## tetragonal ordered PdSi0.25Ge0.75 (I4mm), uniaxial [100] strain of -2.4%
PBE+rVV10L results
near-Fermi-level density of states (DOS, window half-width ≈ 0.2 eV): 0.274 states/eV per atom
E(ε) − E(0): 5.737 meV atom⁻¹
longitudinal stress in uniaxial tension (+) or compression (−): -5.043 GPa